We ran r²SCAN on the (111) facet of cubic LuRh3B [Pm-3m] (top layer B, then LuRh3) and found that its electron work function is 4.84 eV.

When the (001) facet of monoclinic Zr2V2C3 [C2/m] (top layer V, then C) is calculated with r²SCAN, the electron work function is 3.95 eV.